When LiNaOS in P3m1 is calculated with PBE, the average volume per atom is 17.1 Å³ per atom.

We ran PBE on Mo₂NbNi in Fm3̄m and found that its average volume per atom is 15.2 Å³ per atom.

We ran PBE on C₂Mn₁₇Sm₂ in C2/m and found that its average volume per atom is 12.6 Å³ per atom.

We ran PBE on B₂Fe₅Si in I4/mcm and found that its average volume per atom is 9.9 Å³ per atom.